Computed values

As1 Au2 Ca2 P1 (C2/m) was studied in HSE06 (remark: doubtful: it includes the strain energy of another functional's geometry), where its CaAuAs–CaAuP mixing energy (P63mc endmembers as reference) equals 0.772 meV per atom.